DFT results

TASK run on regular Ge-Ge bond with added NH near the interface of nitrided GeO2 on Ge(001), 1.1 Å from interface 2 on the Ge side (remark: one site in one model; one charge is only metastable; a lower structure may be missing; the defect moves or rebonds away from this site; a nearby site is lower; a lower state of another sort isn't counted; the same calculation in HSE06 missed its lab check) finished: ε(+1/0) − E_VBM, Ge = -1.34 eV